DFT results

- CdZn₄Te₅ (R3m, no. 160), (112̄0) surface, 4.3 Å thick layer: LDA ionization potential 5.5 eV
- Pb₅S₃SeTe (R3m, no. 160), (112̄0) surface, 6.4 Å thick layer: LDA ionization potential 4.8 eV
- CdMg₃Se₂Te₂ (Cmm2, no. 35): r2SCAN electron band mass 0.19 m0
- 2H-WTe₂ (P6₃/mmc, no. 194), 2D sheet, 4L: rev-vdW-DF2 (remark: doubtful) thickness excluding van der Waals radii 24.78 Å, average spacing between neighboring layers 7.046 Å
- Janus PtSSe, 2D sheet, thickness 1 layer: PBE+D3(BJ) (remark: doubtful) CBM depth below vacuum 4.1 eV
- hcp Fe (P6₃/mmc, no. 194), (101̄0) surface, 12.8 Å thick layer: revPBE (remark: doubtful) work function 4.4 eV; vs measured: Fe (Im-3m): work function = 4.81 eV
- BaSrTi₂O₆ (I4mm, no. 107): MACE-MPA-0 (machine-learned potential) (remark: doubtful: the cell and its end members may not have kept one structure) mixing energy relative to BaTiO₃ and SrTiO₃ in the P4mm structure 7.594 meV/atom
- In₄GaAs₅ (Cm, no. 8), neutral As-on-In antisite (As_In) (site 1 of 4), 30 atoms/cell: PBEsol average outward displacement of the defect's nearest neighbors -0.024 Å, displacement d_max of the most displaced host atom 0.034 Å
- YRu₂Si₂ (I4/mmm, no. 139): PBEsol N(E) within ~0.4 eV of EF 0.490 states/eV per atom
- Sr₂HfSnO₆ (I4/m, no. 87), (100) surface, 5.8 Å thick layer: SevenNet-0+D3(BJ) (machine-learned potential) surface energy 1.2 J/m²
- HfNbTi₂O₈ (P422, no. 89): r2SCAN magnetic moment 0.1 Bohr magnetons per atom
- Li₃Bi (P6₃/mmc, no. 194), (0001) surface, 12.7 Å thick layer: HSE06 theoretical smallest direct gap 1.404 eV
- W₂Mo₅, (0001) thin film, approx. thickness: 13 Å, orientation: {111} (parent cubic basis): PBE N(E) within ~0.2 eV of EF 0.791 states/eV per atom
- InTe (P6₃/mmc, no. 194), neutral vacancy on the Te sublattice (V_Te), 32 atoms/cell: PBE+D3(BJ) theoretical gap between the highest occupied and lowest unoccupied levels 0.026 eV
- C (Fd-3m), neutral F interstitial, 54-atom cell, from the pure elements: SevenNet-l3i5 (machine-learned potential) formation energy 9.5 eV
- Cs₂Pt₃S₂Se₂ (Fmm2, no. 42): PBEsol (remark: doubtful) electron band mass 0.96 m0